First-principles data

Formula  Symmetry  Method  Lowest optical phonon at the zone centre (negative if imaginary) [cm⁻¹]
TaWMo4  Cmmm, No. 65  DFT-PBEsol  145.7
Sr4AuGa  P4/mmm, No. 123  DFT-HSE06  26.81
CsCuSe  Cmcm, No. 63  PBE0+SOC  23.04
Cu2NiCo  P4/mmm, No. 123  EAM (force field)  186.1